Calculated properties

## ZrSb2 (I4/mcm)
HSEsol results
lowest optical phonon frequency at Γ (imaginary shown as negative): 54.52 cm^-1

## Ti2IrSi2 (Immm)
DFT (LDA) results
V/N: 14.3 A^3/atom

## NaLiSrSiO4 (I-4), -3% biaxial strain in the (001) plane, other dimensions held
r2SCAN+D4 results
remark: without LO-TO splitting
ω_max(Γ): 918 cm^-1

## Rh4Ni (I4/m), at 5 GPa
DFT (r2SCAN) results
(V − V0)/V0: -1.757 %

## InAl3P2SbAs (Amm2)
r2SCAN0 results
V/N: 24.0 A^3/atom

## β-TiBr3, at 2 GPa
r2SCAN+rVV10 results
remark: doubtful: the k-mesh, or the interpolation on it, may be too coarse
magnetic moment per atom: 0.04 μ_B/atom

## HfMoSi (Fmmm)
DFT (PBEsol) results
V/N: 15.9 A^3/atom

## Zn2AuCu (P4/mmm)
MACE-MPA-0 (machine-learned potential) results
enthalpy of formation: -0.15 eV/atom

## CoAgTe4 (P2/m), at 1.5 GPa
DFT (PBEsol) results
V/N: 23.3 A^3/atom

## Mg3Cd2HgS6 (C2/m)
HLE17 results
me*: 0.30 m_0

## Pb3Sn2CdTe6 (C2/m)
DFT (r2SCAN) results
remark: doubtful: the gap is so narrow that the bands may be inverted
hole effective mass (harmonic mean over directions): 0.142 m_0

## Ge5Si2C (Cmm2)
MACE-MPA-0 (machine-learned potential) results
remark: without LO-TO splitting
ω_max(Γ): 469 cm^-1

## Nb2PtPd (I4/mmm)
hybrid DFT (HSE06) results
lowest optical phonon frequency at Γ (imaginary shown as negative): 106.1 cm^-1

## KS (P63/mmc)
DFT (PBEsol) results
lowest optical phonon frequency at Γ (imaginary shown as negative): 57.08 cm^-1

## K2GeBr4 (C2/m), -0.5% biaxial strain in the (001) plane
DFT (PBEsol) results
V/N: 30.8 A^3/atom

## GaSbO3 (R3m), at 1.5 GPa
DFT (PBEsol) results
lowest optical phonon frequency at Γ (imaginary shown as negative): 174.0 cm^-1
mean electronic dielectric constant ε∞: 5.345
direction-averaged n(0): 2.312
optical birefringence (extraordinary minus ordinary): -0.121

## In2Al3N5 (R-3m), +2% uniaxial strain along [11-20]
DFT (PBEsol) results
lowest optical phonon frequency at Γ (imaginary shown as negative): 85.91 cm^-1
directionally averaged lattice thermal conductivity κL at room temperature: 9.059 W/mK
lattice thermal conductivity perpendicular to the c axis at room temperature: 10.06 W/mK
κL along the c axis at room temperature: 7.049 W/mK
directionally averaged lattice thermal conductivity at room temperature without isotope scattering: 9.067 W/mK

## RbTaF6 (Fm-3m), +3% uniaxial strain along [111], other dimensions held
DFT (PBEsol) results
remark: without LO-TO splitting
ω_max(Γ): 676 cm^-1

## Zn5S3SeTe (Imm2)
PET-MAD-S 1.6 (machine-learned potential) results
V/N: 21.9 A^3/atom

## MnNbPt2 (P4/mmm)
DFT (r2SCAN) results
density of states within about 0.2 eV of the Fermi energy: 0.325 states/eV per atom
average vF: 4.733 10⁵ m/s
spin polarisation in the vicinity of the Fermi level: -56.79 %
largest local spin magnetic moment μ_spin: 3.357 Bohr magnetons

## BaPb2MgO (P4/mmm)
hybrid DFT (HSE06) results
second-order elastic constant C33: 125.0 GPa
second-order elastic constant C44: 15.17 GPa
Poisson's ratio νH in the Hill approximation: 0.277
polycrystalline longitudinal sound velocity: 3.246 km/s
aggregate shear-wave velocity VS: 1.802 km/s
elastic-constant Debye temperature TD: 198.7 K

## stannite Cu2HgSiTe4 (I-42m)
WC results
enthalpy of formation: 0.00 eV/atom

## V3MoS5Se3 (P3m1)
rVV10 results
remark: without LO-TO splitting
ω_max(Γ): 429 cm^-1

## Al2SiS (I-42d)
DFT (LDA) results
hole effective mass (harmonic mean over directions): 0.587 m_0